When the reaction Rh(CH2CHCH2)(CO)2* + O* → Rh(CH2CHCH2)(CO)* + CO2* on the Rh(100) surface is calculated with harmonic transition-state theory on rev-vdW-DF2 (remark: this method missed its lab check on barriers; the saddle is only one stage's, and another may be higher; DFT didn't follow the whole path), the common logarithm of the rate constant of the forward reaction in s⁻¹ per site, at 200 °C and unit coverages is 0.8, the common logarithm of the rate constant of the forward reaction in s⁻¹ per site, at 300 °C and unit coverages is 2.8, the common logarithm of the rate constant of the forward reaction in s⁻¹ per site, at 400 °C and unit coverages is 4.3 and the log10(k_rev/s⁻¹) at 300 °C, per site at unit coverages is 7.1.

When the reaction NH3* → NH2* + H* on Ru(0001) precovered with 9.8 CO per nm² (1.02 nm² cell) is calculated with harmonic transition-state theory on RPBE//rev-vdW-DF2, the log10 of the forward rate constant in s⁻¹ at 200 °C is -3.8, the log10 of the forward rate constant in s⁻¹ at 300 °C is -0.8, the log10 of the forward rate constant in s⁻¹ at 400 °C is 1.3 and the log10(k_rev/s⁻¹) at 300 °C, per site at unit coverages is 3.1.

When the step WF6* + H* -> WF5* + HF* on Si-terminated tetragonal WSi2(112) at 7.2 H per nm² precoverage (surface cell area 1.24 nm²) is calculated with harmonic transition-state theory on RPBE//rev-vdW-DF2 (remark: the layer rearranges into a higher form than its reference, and a lower one may exist; only an estimate, as no saddle converged; may be too fast, as any rise to the separated fragments isn't counted), the common logarithm of the rate constant of the forward reaction in s⁻¹ per site, at 200 °C and unit coverages is -7.4, the common logarithm of the rate constant of the forward reaction in s⁻¹ per site, at 300 °C and unit coverages is -3.4 and the common logarithm of the rate constant of the forward reaction in s⁻¹ per site, at 400 °C and unit coverages is -0.6.

When the dissociation of adsorbed SiI2OH into adsorbed SiI2 and OH on Si-terminated hexagonal MoSi2(10-11) is calculated with harmonic transition-state theory on optB88-vdW//rev-vdW-DF2 (remark: the same calculation in rev-vdW-DF2 missed its lab check on barriers), the log10 of the forward rate constant in s⁻¹ at 200 °C is 11.9, the log10 of the forward rate constant in s⁻¹ at 300 °C is 12.1 and the log10 of the forward rate constant in s⁻¹ at 400 °C is 12.2.

When the reaction AlH2(acac)* → AlH(acac)* + H* on Al/Ru-terminated RuAl(110) (acac: acetylacetonate) is calculated with harmonic transition-state theory on optB88-vdW//rev-vdW-DF2 (remark: the same calculation in rev-vdW-DF2 missed its lab check on barriers), the log10 of the forward rate constant in s⁻¹ at 200 °C is 12.0, the log10 of the forward rate constant in s⁻¹ at 300 °C is 12.2, the log10 of the forward rate constant in s⁻¹ at 400 °C is 12.4 and the log10 γ at 300 °C, γ = reaction probability per gas-surface collision is 0.0.

When Co(CH2CHCH2)(CO)(a) → Co(CH2CHCH2)(a) + CO(a), CoSi2(110), Co/Si termination is calculated with harmonic transition-state theory on r²SCAN+rVV10//rev-vdW-DF2 (remark: the same calculation in rev-vdW-DF2 missed its lab check on barriers), the log10 of the forward rate constant in s⁻¹ at 200 °C is 9.9, the log10 of the forward rate constant in s⁻¹ at 300 °C is 10.4, the log10 of the forward rate constant in s⁻¹ at 400 °C is 10.8 and the log10(k_rev/s⁻¹) at 300 °C, per site at unit coverages is 1.5.

When the dissociation of cyclo[C(CH2CO)CHCHCHCH]* into cyclo[C(CH2)CHCHCHCH]* and CO* on Ir(100) is calculated with harmonic transition-state theory on r²SCAN+rVV10//rev-vdW-DF2 (remark: the same calculation in rev-vdW-DF2 missed its lab check on barriers), the log10 of the forward rate constant in s⁻¹ at 200 °C is 5.6, the log10 of the forward rate constant in s⁻¹ at 300 °C is 7.1, the log10 of the forward rate constant in s⁻¹ at 400 °C is 8.2 and the log10(k_rev/s⁻¹) at 300 °C, per site at unit coverages is -4.1.

When bond cleavage in (CH3)3CNH2* yielding (CH3)3CNH* and H* on the (110) facet of Mo after preadsorption of 2.3 C5H4Et per nm² (surface cell area 1.75 nm²) is calculated with harmonic transition-state theory on RPBE//rev-vdW-DF2 (remark: may be too fast, as any rise to the separated fragments isn't counted; the reactant is unbound in this method, so this means little), the log10 of the forward rate constant in s⁻¹ at 200 °C is 2.3, the log10 of the forward rate constant in s⁻¹ at 300 °C is 4.1 and the log10 of the forward rate constant in s⁻¹ at 400 °C is 5.4.

We ran harmonic transition-state theory on rev-vdW-DF2 on Ta(NH)Br3(a) + H(a) → Ta(NH)Br2(a) + HBr(a) on an ε-TaN(10-11) slab terminated by N atoms (remark: this method missed its lab check on barriers; the path's real top is probably higher; only an estimate, as no saddle converged) and found that its common logarithm of the rate constant of the forward reaction in s⁻¹ per site, at 200 °C and unit coverages is -6.0, its common logarithm of the rate constant of the forward reaction in s⁻¹ per site, at 300 °C and unit coverages is -2.5, its common logarithm of the rate constant of the forward reaction in s⁻¹ per site, at 400 °C and unit coverages is 0.0 and its log10(k_rev/s⁻¹) at 300 °C, per site at unit coverages is 11.1.

When the step Ti(CH3)Cl3* + Al* → Ti(CH3)Cl2* + AlCl* on Al3Ti(110) with Al termination is calculated with harmonic transition-state theory on optB88-vdW//rev-vdW-DF2 (remark: the same calculation in rev-vdW-DF2 missed its lab check on barriers), the common logarithm of the rate constant of the forward reaction in s⁻¹ per site, at 200 °C and unit coverages is 5.6, the common logarithm of the rate constant of the forward reaction in s⁻¹ per site, at 300 °C and unit coverages is 6.9, the common logarithm of the rate constant of the forward reaction in s⁻¹ per site, at 400 °C and unit coverages is 7.9 and the log10(k_rev/s⁻¹) at 300 °C, per site at unit coverages is 6.8.

We ran harmonic transition-state theory on optB88-vdW//rev-vdW-DF2 on the reaction Ir(C2H4)2(Cp)* → Ir(cyclo[CCHCHCHCH])(C2H4)2* + H* on Si-terminated IrSi(011) (axes b < a < c) (remark: the same calculation in rev-vdW-DF2 missed its lab check on barriers; the barrier may be far too high, as the path may not begin at the reactant's lowest pose) and found that its log10 of the forward rate constant in s⁻¹ at 200 °C is 2.8, its log10 of the forward rate constant in s⁻¹ at 300 °C is 4.7, its log10 of the forward rate constant in s⁻¹ at 400 °C is 6.1 and its log10 γ at 300 °C, γ = reaction probability per gas-surface collision is -0.8.

We ran harmonic transition-state theory on optB88-vdW//rev-vdW-DF2 on the dissociation of adsorbed SiH2Cl2 into adsorbed SiH2Cl and Cl on PF3-precovered Ni/Si-terminated NiSi(111) (2.6 PF3/nm²) (surface cell area 1.16 nm²) (remark: the same calculation in rev-vdW-DF2 missed its lab check on clean surfaces' barriers; the saddle is mainly another motion than the bond's breaking) and found that its log10 of the forward rate constant in s⁻¹ at 200 °C is 5.5, its log10 of the forward rate constant in s⁻¹ at 300 °C is 6.6, its log10 of the forward rate constant in s⁻¹ at 400 °C is 7.4, its log10(k_rev/s⁻¹) at 300 °C, per site at unit coverages is -4.9 and its log10 of the reactive sticking coefficient at 300 °C, neglecting site blocking by the layer is -5.6.